DFT results

At the HSE06+D3 level, Cd1 Cu2 Sn1 Te4 (space group I-42m, #121) shows a calculated energy band gap of 0.9 eV.